Relaxed structures from a DFT study of Mo((CH3)3CN)2Cl2 adsorbed on Mo(110) precovered with 3.4 C2H5 per nm²

They can include metastable forms and reference structures, such as a clean host or a free molecule. Learned potentials proposed many of the starting structures, and made any amorphous part.

A slab (C20Cl2H48Mo101N2), relaxed in rev-vdW-DF2 with the first 50 atoms held:
173
Lattice="13.6343 0 0 -4.5448 12.8545 0 0 0 25" pbc="T T F"
Mo 0 0 6
Mo 2.727 0 6
Mo 5.454 0 6
Mo 8.181 0 6
Mo 10.907 0 6
Mo -0.909 2.571 6
Mo 1.818 2.571 6
Mo 4.545 2.571 6
Mo 7.272 2.571 6
Mo 9.998 2.571 6
Mo -1.818 5.142 6
Mo 0.909 5.142 6
Mo 3.636 5.142 6
Mo 6.363 5.142 6
Mo 9.089 5.142 6
Mo -2.727 7.713 6
Mo 0 7.713 6
Mo 2.727 7.713 6
Mo 5.454 7.713 6
Mo 8.181 7.713 6
Mo -3.636 10.284 6
Mo -0.909 10.284 6
Mo 1.818 10.284 6
Mo 4.545 10.284 6
Mo 7.272 10.284 6
Mo 0.909 1.286 8.226
Mo 3.636 1.286 8.226
Mo 6.363 1.286 8.226
Mo 9.089 1.286 8.226
Mo 11.816 1.286 8.226
Mo 0 3.856 8.226
Mo 2.727 3.856 8.226
Mo 5.454 3.856 8.226
Mo 8.181 3.856 8.226
Mo 10.907 3.856 8.226
Mo -0.909 6.427 8.226
Mo 1.818 6.427 8.226
Mo 4.545 6.427 8.226
Mo 7.272 6.427 8.226
Mo 9.999 6.427 8.226
Mo -1.818 8.998 8.226
Mo 0.909 8.998 8.226
Mo 3.636 8.998 8.226
Mo 6.363 8.998 8.226
Mo 9.089 8.998 8.226
Mo -2.727 11.569 8.226
Mo 0 11.569 8.226
Mo 2.727 11.569 8.226
Mo 5.454 11.569 8.226
Mo 8.181 11.569 8.226
Mo 8.173 0.036 10.425
Mo 13.62 0.015 10.429
Mo 12.722 2.546 10.445
Mo 7.267 2.574 10.428
Mo 10 2.579 10.448
Mo 0.911 5.136 10.439
Mo 3.64 5.147 10.445
Mo 9.098 5.158 10.437
Mo 5.436 7.731 10.423
Mo 4.552 10.284 10.428
Mo 0.932 12.844 10.447
Mo 10.914 0.015 10.458
Mo 4.587 2.547 10.507
Mo 1.819 2.561 10.452
Mo -1.821 5.161 10.457
Mo 6.351 5.155 10.469
Mo -2.727 7.718 10.474
Mo -0.007 7.702 10.456
Mo 2.744 7.715 10.46
Mo 8.186 7.723 10.485
Mo -0.92 10.263 10.456
Mo 1.783 10.282 10.463
Mo 7.261 10.295 10.453
Mo 9.982 10.28 10.471
Mo -1.796 12.828 10.491
Mo 2.76 11.616 12.527
Mo 3.639 1.212 12.592
Mo 0.95 1.355 12.628
Mo 9.083 1.386 12.556
Mo 2.746 3.825 12.589
Mo 10.928 3.794 12.571
Mo 0.01 3.911 12.582
Mo 5.495 3.878 12.617
Mo 8.158 3.919 12.583
Mo -0.922 6.393 12.636
Mo 1.765 6.388 12.559
Mo 7.255 6.487 12.579
Mo -1.805 8.984 12.582
Mo 0.911 9.009 12.597
Mo 3.652 8.964 12.615
Mo 6.333 9.032 12.604
Mo -2.763 11.562 12.568
Mo 5.394 11.586 12.61
Mo 8.144 11.572 12.593
Mo 11.839 1.283 12.704
Mo 4.551 6.427 12.699
Mo 9.973 6.37 12.704
Mo 9.044 9.033 12.691
Mo -0.04 11.52 12.855
Mo 6.408 1.331 12.978
C 10.557 2.122 14.387
C 4.403 4.919 14.44
C 0.272 5.525 14.406
C 8.488 5.599 14.357
C 7.772 9.929 14.363
C 2.334 1.916 14.453
H 0.524 4.406 14.491
H 9.51 1.776 14.632
H 2.66 2.972 14.628
H 8.23 4.513 14.568
H 1.319 5.982 14.552
H 10.669 6.255 14.621
H 4.569 7.196 14.613
H 6.71 9.612 14.624
H 7.77 11.036 14.625
H 12.393 0.833 14.661
H 3.257 1.32 14.723
H 10.563 3.214 14.67
H 3.418 4.502 14.741
H 9.562 8.624 14.713
H 5.16 4.153 14.76
H 7.593 6.16 14.754
Cl 2.321 9.245 14.814
H -1.968 9.379 14.797
Mo 1.809 12.026 14.796
N -0.024 11.359 14.855
N 6.412 1.108 14.99
Cl 4.391 11.797 14.996
C 11.553 1.359 15.246
C 9.718 5.937 15.195
C 4.589 6.219 15.224
H -0.36 8.738 15.34
C 8.749 9.202 15.274
H -2.645 11.684 15.274
H 0.798 0.737 15.542
H 0.533 2.49 15.525
C 1.306 1.71 15.584
C -1.224 9.349 15.63
H 6.757 3.779 15.748
C -0.46 5.798 15.737
H 5.557 6.259 15.745
H 11.071 0.537 15.797
H 10.074 5.061 15.759
H -0.937 6.786 15.76
H 12.098 2.018 15.936
H -1.245 5.043 15.883
H 3.771 6.382 15.944
H 9.539 6.759 15.901
H 8.239 8.443 15.885
H 9.312 9.891 15.919
H 8.268 2.871 16.019
C -0.797 10.779 15.968
H 4.509 2.667 16.179
C -2.045 11.625 16.204
C 6.461 1.707 16.349
C 7.239 3.022 16.378
H -1.739 8.877 16.484
H -1.771 12.645 16.497
H 1.787 1.798 16.578
H 0.227 5.742 16.601
C 5.028 1.962 16.843
H 4.454 1.025 16.859
H -2.675 11.193 16.999
H 8.235 0.64 17.066
H 0.965 10.165 17.12
C 7.17 0.738 17.319
C 0.037 10.741 17.262
H 2.177 12.583 17.3
H 7.285 3.408 17.41
H 0.29 11.759 17.592
H 5.04 2.385 17.861
H -0.537 10.266 18.071
H 7.084 1.103 18.354

A slab (C20Cl2H48Mo101N2), relaxed in rev-vdW-DF2 with the first 50 atoms held:
173
Lattice="13.6343 0 0 -4.5448 12.8545 0 0 0 25" pbc="T T F"
Mo 0 0 6
Mo 2.727 0 6
Mo 5.454 0 6
Mo 8.181 0 6
Mo 10.907 0 6
Mo -0.909 2.571 6
Mo 1.818 2.571 6
Mo 4.545 2.571 6
Mo 7.272 2.571 6
Mo 9.998 2.571 6
Mo -1.818 5.142 6
Mo 0.909 5.142 6
Mo 3.636 5.142 6
Mo 6.363 5.142 6
Mo 9.089 5.142 6
Mo -2.727 7.713 6
Mo 0 7.713 6
Mo 2.727 7.713 6
Mo 5.454 7.713 6
Mo 8.181 7.713 6
Mo -3.636 10.284 6
Mo -0.909 10.284 6
Mo 1.818 10.284 6
Mo 4.545 10.284 6
Mo 7.272 10.284 6
Mo 0.909 1.286 8.226
Mo 3.636 1.286 8.226
Mo 6.363 1.286 8.226
Mo 9.089 1.286 8.226
Mo 11.816 1.286 8.226
Mo 0 3.856 8.226
Mo 2.727 3.856 8.226
Mo 5.454 3.856 8.226
Mo 8.181 3.856 8.226
Mo 10.907 3.856 8.226
Mo -0.909 6.427 8.226
Mo 1.818 6.427 8.226
Mo 4.545 6.427 8.226
Mo 7.272 6.427 8.226
Mo 9.999 6.427 8.226
Mo -1.818 8.998 8.226
Mo 0.909 8.998 8.226
Mo 3.636 8.998 8.226
Mo 6.363 8.998 8.226
Mo 9.089 8.998 8.226
Mo -2.727 11.569 8.226
Mo 0 11.569 8.226
Mo 2.727 11.569 8.226
Mo 5.454 11.569 8.226
Mo 8.181 11.569 8.226
Mo 8.169 0.034 10.431
Mo 13.613 0.01 10.432
Mo 12.718 2.546 10.449
Mo 7.27 2.576 10.433
Mo 0.908 5.137 10.439
Mo 3.639 5.15 10.446
Mo 9.1 5.157 10.44
Mo 5.441 7.74 10.44
Mo 4.56 10.28 10.447
Mo 0.934 12.847 10.448
Mo 10.914 0.014 10.469
Mo 4.584 2.547 10.508
Mo 1.814 2.562 10.451
Mo 9.998 2.578 10.451
Mo -1.82 5.158 10.458
Mo 6.348 5.154 10.466
Mo -2.713 7.706 10.457
Mo -0.007 7.704 10.459
Mo 2.742 7.716 10.46
Mo 8.181 7.716 10.465
Mo -0.917 10.259 10.45
Mo 1.784 10.289 10.466
Mo 7.256 10.291 10.463
Mo 9.99 10.286 10.456
Mo -1.798 12.833 10.489
Mo -2.776 11.561 12.549
Mo 2.766 11.628 12.548
Mo 3.624 1.212 12.59
Mo 0.944 1.359 12.631
Mo 9.074 1.389 12.559
Mo 2.752 3.837 12.594
Mo 10.919 3.807 12.584
Mo 0.012 3.906 12.581
Mo 5.497 3.878 12.614
Mo 8.154 3.924 12.594
Mo -0.92 6.393 12.647
Mo 1.763 6.383 12.556
Mo 7.26 6.479 12.575
Mo -1.822 8.976 12.604
Mo 0.911 9.004 12.596
Mo 3.628 8.956 12.591
Mo 9.095 8.98 12.571
Mo 5.422 11.578 12.598
Mo 8.143 11.569 12.617
Mo 11.829 1.289 12.706
Mo 4.552 6.426 12.693
Mo 9.982 6.382 12.71
Mo 6.385 9.017 12.704
Mo -0.052 11.517 12.83
Mo 6.388 1.329 12.985
C 10.55 2.136 14.389
C 4.385 4.893 14.426
C 0.27 5.527 14.408
C 8.469 5.661 14.378
C 7.927 9.835 14.378
C 2.321 1.884 14.471
H 0.488 4.395 14.478
H 1.335 5.949 14.543
H 9.498 1.801 14.627
H 2.672 2.93 14.645
H 8.306 4.57 14.622
H 4.47 7.163 14.628
H 5.733 9.214 14.633
H 8.125 10.932 14.63
H 12.368 0.826 14.669
H 3.225 1.264 14.74
H 10.561 3.23 14.678
H 3.396 4.467 14.71
H 7.52 6.162 14.729
H 10.614 6.404 14.676
H -2.242 9.454 14.708
H 5.14 4.132 14.763
Cl 2.286 9.236 14.814
H 8.856 9.318 14.755
N -0.114 11.332 14.828
Mo 1.711 12.027 14.794
Cl 4.287 11.828 14.935
N 6.339 1.107 14.997
H -0.598 8.722 15.069
C 4.542 6.186 15.229
C 9.633 6.169 15.23
C 6.728 9.365 15.202
H -2.714 11.751 15.224
C 11.533 1.362 15.253
H 0.528 2.503 15.531
C -1.421 9.334 15.468
H 0.75 0.746 15.555
C 1.282 1.706 15.596
H 6.759 3.757 15.739
H 5.513 6.242 15.741
H 6.93 8.415 15.716
H 11.039 0.546 15.8
H -1.336 5.212 15.84
C -0.405 5.79 15.77
H 9.378 7.102 15.755
H 12.083 2.014 15.946
H -0.648 6.85 15.915
H 6.41 10.123 15.936
C -0.926 10.721 15.895
H 8.238 2.813 16.044
H 9.961 5.414 15.964
H 3.728 6.312 15.962
H 4.46 2.696 16.191
C -2.148 11.596 16.164
H -1.893 8.8 16.31
C 6.396 1.7 16.357
C 7.209 2.995 16.387
H 1.761 1.785 16.591
H 0.245 5.483 16.61
H -1.85 12.578 16.55
H 4.38 1.053 16.871
C 4.969 1.982 16.853
H -2.823 11.12 16.895
H 0.778 9.948 17.035
H 8.133 0.569 17.073
C -0.109 10.578 17.192
C 7.073 0.706 17.325
H 2.038 12.569 17.304
H 7.25 3.391 17.415
H 0.211 11.567 17.553
H 4.991 2.404 17.871
H -0.722 10.12 17.983
H 7 1.072 18.361

A slab (C20Cl2H48Mo101N2), relaxed in rev-vdW-DF2 with the first 50 atoms held:
173
Lattice="13.6343 0 0 -4.5448 12.8545 0 0 0 25" pbc="T T F"
Mo 0 0 6
Mo 2.727 0 6
Mo 5.454 0 6
Mo 8.181 0 6
Mo 10.907 0 6
Mo -0.909 2.571 6
Mo 1.818 2.571 6
Mo 4.545 2.571 6
Mo 7.272 2.571 6
Mo 9.998 2.571 6
Mo -1.818 5.142 6
Mo 0.909 5.142 6
Mo 3.636 5.142 6
Mo 6.363 5.142 6
Mo 9.089 5.142 6
Mo -2.727 7.713 6
Mo 0 7.713 6
Mo 2.727 7.713 6
Mo 5.454 7.713 6
Mo 8.181 7.713 6
Mo -3.636 10.284 6
Mo -0.909 10.284 6
Mo 1.818 10.284 6
Mo 4.545 10.284 6
Mo 7.272 10.284 6
Mo 0.909 1.286 8.226
Mo 3.636 1.286 8.226
Mo 6.363 1.286 8.226
Mo 9.089 1.286 8.226
Mo 11.816 1.286 8.226
Mo 0 3.856 8.226
Mo 2.727 3.856 8.226
Mo 5.454 3.856 8.226
Mo 8.181 3.856 8.226
Mo 10.907 3.856 8.226
Mo -0.909 6.427 8.226
Mo 1.818 6.427 8.226
Mo 4.545 6.427 8.226
Mo 7.272 6.427 8.226
Mo 9.999 6.427 8.226
Mo -1.818 8.998 8.226
Mo 0.909 8.998 8.226
Mo 3.636 8.998 8.226
Mo 6.363 8.998 8.226
Mo 9.089 8.998 8.226
Mo -2.727 11.569 8.226
Mo 0 11.569 8.226
Mo 2.727 11.569 8.226
Mo 5.454 11.569 8.226
Mo 8.181 11.569 8.226
Mo 5.466 0.014 10.446
Mo 8.201 0.013 10.383
Mo -0.903 2.582 10.448
Mo 10.002 2.583 10.428
Mo 0.902 5.156 10.417
Mo 0.007 7.702 10.437
Mo -3.641 10.295 10.448
Mo 4.541 10.296 10.441
Mo 6.374 12.849 10.431
Mo 1.813 2.569 10.467
Mo 4.546 2.56 10.451
Mo 7.276 2.594 10.46
Mo -1.805 5.132 10.451
Mo 3.638 5.144 10.459
Mo 6.38 5.147 10.451
Mo 9.101 5.133 10.487
Mo 2.692 7.719 10.484
Mo 5.429 7.729 10.476
Mo 8.165 7.718 10.467
Mo 10.898 7.713 10.467
Mo -0.893 10.268 10.484
Mo 1.821 10.262 10.494
Mo 7.265 10.284 10.5
Mo -4.538 12.838 10.463
Mo -1.809 12.84 10.471
Mo 9.093 1.329 12.511
Mo 11.79 1.262 12.53
Mo 0.961 1.306 12.633
Mo 6.348 1.264 12.59
Mo 5.445 3.783 12.609
Mo 2.681 3.901 12.554
Mo -0.908 6.348 12.562
Mo 4.591 6.375 12.559
Mo 7.303 6.395 12.591
Mo 10.037 6.39 12.646
Mo 1.809 6.455 12.637
Mo 9.066 8.944 12.624
Mo -1.888 8.988 12.55
Mo -2.772 11.607 12.62
Mo 5.466 11.576 12.621
Mo 2.795 11.675 12.554
Mo 3.657 1.29 12.711
Mo 0.022 3.747 12.683
Mo 8.159 3.827 12.694
Mo 10.912 3.845 12.661
Mo 3.588 8.945 12.736
Mo 6.394 8.955 12.704
Mo -0.008 11.526 12.668
Mo 8.173 11.605 12.674
Mo 0.796 8.929 12.793
C 3.919 3.052 14.323
N 2.262 8.171 14.282
C 11.331 5.627 14.411
N 0.046 10.386 14.411
C 7.039 12.579 14.417
C 9.191 2.762 14.462
H -1.231 6.034 14.525
Mo 2.095 10.287 14.527
H 4.066 0.787 14.623
H 11.575 0.833 14.627
H 0.638 1.484 14.649
H 9.174 1.645 14.639
C 0.168 2.532 14.645
H 4.862 3.643 14.597
H 11.543 4.522 14.589
C 7.659 8.56 14.592
H 8.781 8.81 14.648
H -2.74 10.475 14.594
H 3.093 3.748 14.662
H 7.438 4.165 14.679
H 3.842 5.953 14.727
H 8.802 11.222 14.693
H 12.733 2.309 14.83
H 7.812 6.359 14.846
Cl 4.695 10.124 14.846
H 6.022 12.281 14.754
H 10.184 3.06 14.86
H -2.021 12.142 14.906
Cl 2.357 12.827 14.937
H 1.415 5.643 15.033
C 3.889 1.792 15.178
H 7.227 9.393 15.174
C 8.069 3.412 15.266
H 4.652 7.463 15.315
H -1.51 8.414 15.32
C -2.163 11.122 15.313
C 8.101 11.906 15.277
C 7.487 7.273 15.403
C 3.86 6.735 15.525
H 7.342 2.669 15.621
H 10.329 7.167 15.61
C 2.504 7.443 15.589
C -0.827 10.445 15.63
H 2.947 1.676 15.729
C 10.627 6.112 15.691
H 6.447 7.126 15.71
C 1.415 6.402 15.837
H 8.771 12.634 15.755
H 4.737 1.761 15.882
C 0.66 3.185 15.946
H 1.706 3.516 15.914
H 9.723 5.523 15.878
H 0.417 6.855 15.857
H 7.658 11.249 16.043
H 8.445 3.997 16.12
C -1.14 9.04 16.15
H 0.051 4.073 16.17
H -2.798 11.199 16.211
H 8.107 7.266 16.319
H 0.013 12.307 16.416
H 4.089 6.212 16.469
H 11.282 6.016 16.578
H -0.254 8.554 16.573
C -0.145 11.27 16.736
H 0.554 2.497 16.806
H 1.595 5.885 16.793
C 2.543 8.404 16.794
H 1.634 9.023 16.845
H 3.427 9.055 16.783
H -1.913 9.08 16.934
H 0.837 10.858 17.019
H -0.774 11.273 17.641
H 2.576 7.823 17.73

A slab (C20Cl2H48Mo101N2), relaxed in rev-vdW-DF2 with the first 50 atoms held:
173
Lattice="13.6343 0 0 -4.5448 12.8545 0 0 0 25" pbc="T T F"
Mo 0 0 6
Mo 2.727 0 6
Mo 5.454 0 6
Mo 8.181 0 6
Mo 10.907 0 6
Mo -0.909 2.571 6
Mo 1.818 2.571 6
Mo 4.545 2.571 6
Mo 7.272 2.571 6
Mo 9.998 2.571 6
Mo -1.818 5.142 6
Mo 0.909 5.142 6
Mo 3.636 5.142 6
Mo 6.363 5.142 6
Mo 9.089 5.142 6
Mo -2.727 7.713 6
Mo 0 7.713 6
Mo 2.727 7.713 6
Mo 5.454 7.713 6
Mo 8.181 7.713 6
Mo -3.636 10.284 6
Mo -0.909 10.284 6
Mo 1.818 10.284 6
Mo 4.545 10.284 6
Mo 7.272 10.284 6
Mo 0.909 1.286 8.226
Mo 3.636 1.286 8.226
Mo 6.363 1.286 8.226
Mo 9.089 1.286 8.226
Mo 11.816 1.286 8.226
Mo 0 3.856 8.226
Mo 2.727 3.856 8.226
Mo 5.454 3.856 8.226
Mo 8.181 3.856 8.226
Mo 10.907 3.856 8.226
Mo -0.909 6.427 8.226
Mo 1.818 6.427 8.226
Mo 4.545 6.427 8.226
Mo 7.272 6.427 8.226
Mo 9.999 6.427 8.226
Mo -1.818 8.998 8.226
Mo 0.909 8.998 8.226
Mo 3.636 8.998 8.226
Mo 6.363 8.998 8.226
Mo 9.089 8.998 8.226
Mo -2.727 11.569 8.226
Mo 0 11.569 8.226
Mo 2.727 11.569 8.226
Mo 5.454 11.569 8.226
Mo 8.181 11.569 8.226
Mo 5.466 0.015 10.439
Mo 8.19 0.019 10.381
Mo 10.917 0.004 10.438
Mo 4.554 2.552 10.449
Mo 10.002 2.58 10.437
Mo 3.647 5.143 10.445
Mo 6.383 5.136 10.433
Mo 0.906 5.163 10.447
Mo 4.53 10.302 10.407
Mo -0.905 2.587 10.454
Mo 1.812 2.561 10.459
Mo 7.282 2.6 10.459
Mo -1.808 5.136 10.461
Mo 9.095 5.137 10.495
Mo 0.021 7.716 10.453
Mo 2.694 7.734 10.502
Mo 5.439 7.719 10.469
Mo 8.185 7.719 10.462
Mo 10.902 7.722 10.478
Mo -0.884 10.262 10.495
Mo 1.811 10.268 10.519
Mo 7.275 10.286 10.477
Mo 9.994 10.286 10.465
Mo -1.801 12.829 10.46
Mo 9.088 12.841 10.48
Mo 9.086 1.345 12.524
Mo 2.74 3.844 12.543
Mo 4.576 6.402 12.531
Mo -1.84 8.993 12.535
Mo 0.97 1.26 12.589
Mo 6.348 1.251 12.611
Mo 11.8 1.276 12.607
Mo 5.455 3.798 12.602
Mo -0.921 6.393 12.569
Mo 1.793 6.384 12.597
Mo 7.321 6.423 12.62
Mo 10.047 6.41 12.65
Mo 6.287 9.033 12.578
Mo -2.78 11.58 12.623
Mo 2.822 11.627 12.569
Mo 5.48 11.609 12.588
Mo 3.65 1.281 12.695
Mo 0.05 3.763 12.676
Mo 8.153 3.85 12.702
Mo 10.899 3.872 12.659
Mo 3.628 8.971 12.74
Mo 9.021 8.957 12.706
Mo -0.031 11.558 12.665
Mo 8.152 11.585 12.686
Mo 0.926 9.003 12.866
C 7.461 8.145 14.341
C 3.904 3.113 14.387
C 11.264 5.623 14.403
C 6.843 12.439 14.384
C -0.004 2.229 14.475
C 9.171 2.785 14.479
H 11.525 4.5 14.459
H 2.458 5.849 14.544
H -1.302 6.04 14.541
N 2.578 8.648 14.546
N 0.132 10.533 14.467
H 11.215 0.674 14.619
H 4.891 3.626 14.637
H 7.201 7.05 14.585
H 9.652 8.679 14.649
H 4.007 0.857 14.697
H 9.1 1.676 14.678
H 7.505 4.3 14.677
H 0.214 4.484 14.663
H 6.543 8.699 14.706
Mo 2.131 10.586 14.706
H -2.677 10.715 14.651
H 5.831 12.007 14.659
H 0.773 1.458 14.75
H 12.67 1.804 14.814
H 3.149 3.852 14.763
H 8.717 11.321 14.829
H 10.175 3.053 14.869
H 4.663 6.86 14.894
Cl 6.694 0.342 14.959
H -1.766 8.603 15.081
C 3.791 1.845 15.234
H 0.934 6.62 15.233
C 8.648 8.548 15.204
H -1.898 12.274 15.207
C 0.237 3.517 15.264
C 8.074 3.495 15.264
C 1.999 6.412 15.411
C 7.879 11.874 15.351
C -2.073 11.22 15.454
H 7.304 2.796 15.61
H 2.797 1.751 15.691
H 1.23 3.53 15.734
H 9.531 5.764 15.74
C 2.785 7.684 15.685
C -0.768 10.443 15.662
C 10.62 5.899 15.775
C 4.273 7.339 15.819
H 8.47 9.473 15.758
H 8.905 7.757 15.919
C -1.152 8.985 15.922
H 8.384 12.667 15.923
H 4.56 1.808 16.023
H -0.531 3.668 16.042
H 4.859 8.249 16.003
H -0.277 8.329 15.989
H 7.418 11.159 16.049
H 8.475 4.056 16.122
H 10.827 6.925 16.103
H 2.087 5.697 16.246
Cl 4.047 10.922 16.185
H -2.706 11.169 16.357
H 11.016 5.222 16.554
H 4.43 6.629 16.648
H 0.129 12.129 16.72
H -1.742 8.897 16.849
C -0.054 11.057 16.882
C 2.315 8.213 17.055
H 1.243 8.438 17.058
H 0.915 10.574 17.087
H 2.874 9.105 17.357
H 2.484 7.43 17.811
H -0.672 10.942 17.787

A slab (C20Cl2H48Mo101N2), relaxed in rev-vdW-DF2 with the first 50 atoms held:
173
Lattice="13.6343 0 0 -4.5448 12.8545 0 0 0 25" pbc="T T F"
Mo 0 0 6
Mo 2.727 0 6
Mo 5.454 0 6
Mo 8.181 0 6
Mo 10.907 0 6
Mo -0.909 2.571 6
Mo 1.818 2.571 6
Mo 4.545 2.571 6
Mo 7.272 2.571 6
Mo 9.998 2.571 6
Mo -1.818 5.142 6
Mo 0.909 5.142 6
Mo 3.636 5.142 6
Mo 6.363 5.142 6
Mo 9.089 5.142 6
Mo -2.727 7.713 6
Mo 0 7.713 6
Mo 2.727 7.713 6
Mo 5.454 7.713 6
Mo 8.181 7.713 6
Mo -3.636 10.284 6
Mo -0.909 10.284 6
Mo 1.818 10.284 6
Mo 4.545 10.284 6
Mo 7.272 10.284 6
Mo 0.909 1.286 8.226
Mo 3.636 1.286 8.226
Mo 6.363 1.286 8.226
Mo 9.089 1.286 8.226
Mo 11.816 1.286 8.226
Mo 0 3.856 8.226
Mo 2.727 3.856 8.226
Mo 5.454 3.856 8.226
Mo 8.181 3.856 8.226
Mo 10.907 3.856 8.226
Mo -0.909 6.427 8.226
Mo 1.818 6.427 8.226
Mo 4.545 6.427 8.226
Mo 7.272 6.427 8.226
Mo 9.999 6.427 8.226
Mo -1.818 8.998 8.226
Mo 0.909 8.998 8.226
Mo 3.636 8.998 8.226
Mo 6.363 8.998 8.226
Mo 9.089 8.998 8.226
Mo -2.727 11.569 8.226
Mo 0 11.569 8.226
Mo 2.727 11.569 8.226
Mo 5.454 11.569 8.226
Mo 8.181 11.569 8.226
Mo 8.157 0.013 10.432
Mo 4.53 2.586 10.434
Mo 7.305 2.573 10.438
Mo 10.024 2.58 10.439
Mo 3.65 5.131 10.448
Mo -2.715 7.704 10.439
Mo 5.469 7.699 10.406
Mo -0.919 10.283 10.432
Mo 1.799 10.273 10.448
Mo 7.251 10.293 10.423
Mo 0.913 12.823 10.448
Mo 10.885 0.011 10.495
Mo -0.89 2.564 10.454
Mo 1.821 2.566 10.465
Mo 0.922 5.147 10.512
Mo 6.372 5.148 10.463
Mo -1.802 5.156 10.478
Mo 9.088 5.153 10.45
Mo 0.005 7.696 10.481
Mo 2.737 7.701 10.471
Mo 8.179 7.708 10.46
Mo 4.506 10.297 10.477
Mo 9.982 10.298 10.469
Mo -4.532 12.845 10.454
Mo -1.832 12.846 10.472
Mo 6.375 1.311 12.521
Mo 10.968 3.827 12.547
Mo 8.259 3.907 12.548
Mo 3.652 9.006 12.543
Mo 9.065 8.99 12.526
Mo 0.883 1.249 12.634
Mo 3.63 1.276 12.589
Mo 11.802 1.305 12.59
Mo 0.03 3.82 12.647
Mo 5.463 3.805 12.634
Mo 4.572 6.375 12.566
Mo -1.849 8.966 12.553
Mo 0.935 9.031 12.555
Mo 6.376 9.011 12.569
Mo 0.021 11.581 12.579
Mo 5.428 11.626 12.573
Mo 2.743 3.802 12.678
Mo -0.93 6.414 12.72
Mo 1.887 6.441 12.681
Mo 7.29 6.447 12.686
Mo 10.013 6.439 12.674
Mo -2.781 11.544 12.675
Mo 8.088 11.487 12.731
Mo 9.091 1.359 12.875
Mo 2.716 11.548 12.89
C 8.395 5.526 14.418
C 3.262 5.786 14.438
C -2.071 7.427 14.436
H 5.946 9.498 14.382
C 6.52 10.527 14.422
C 1.147 3.011 14.48
C -3.932 12.197 14.487
H 1.203 1.899 14.622
H 8.275 4.431 14.646
H 4.32 6.174 14.609
H 6.666 6.97 14.616
H -1.886 8.53 14.635
H -2.086 10.915 14.558
H 2.242 3.223 14.684
H -0.439 5.907 14.7
H 1.431 7.05 14.682
H 5.621 11.178 14.675
H 8.669 11.813 14.699
Cl 4.449 0.255 14.754
Mo 7.286 0.697 14.8
H 3.34 4.751 14.829
H 9.434 5.729 14.767
H 10.507 7.299 14.762
H 0.562 0.359 14.912
N 9.104 1.365 14.889
H 11.844 1.736 14.87
H 1.375 9.197 14.916
N 2.609 11.606 14.887
Cl 6.14 2.979 15.102
C 7.389 6.327 15.237
C -2.903 11.36 15.232
H 10.427 3.688 15.308
C -1.139 6.59 15.296
C 2.307 6.621 15.271
H 11.351 0.095 15.425
H -0.713 3.548 15.531
H 3.897 9.372 15.514
H 8.16 9.698 15.606
H 0.231 10.406 15.581
C 11.399 1.15 15.71
C 0.372 3.532 15.707
H 2.801 7.509 15.681
H -3.341 10.477 15.722
H 6.726 5.679 15.831
C 1.144 9.833 15.795
C 7.263 10.318 15.763
H -1.697 5.879 15.924
H 7.884 7.068 15.883
H -0.468 7.197 15.922
C 9.999 1.68 16.017
H 0.675 4.553 15.963
H -2.328 11.958 15.954
H 1.844 6.052 16.09
C 2.326 10.772 16.07
C 10.068 3.196 16.231
H 7.575 11.257 16.242
C 3.585 9.959 16.397
H 9.078 3.603 16.483
H 6.62 9.785 16.487
H 12.081 1.27 16.568
H 0.557 2.9 16.596
H 0.961 9.169 16.657
H 4.413 10.632 16.664
H 10.769 3.436 17.048
H 1.031 12.213 17.091
H 3.409 9.272 17.241
H 4.913 12.782 17.194
C 9.483 1.021 17.303
C 1.955 11.649 17.281
H 8.468 1.382 17.539
H 2.762 12.354 17.522
H 10.134 1.27 18.156
H 1.792 11.02 18.171
